r2SCAN+U predicts that Mn₅O₈ (No. 12) has a bulk modulus of 157 GPa. r2SCAN meta-GGA predicts that the (010) Zr₃SiN surface (No. 63) (slab: large) has an adsorption energy of H by r2SCAN of -1.14 eV.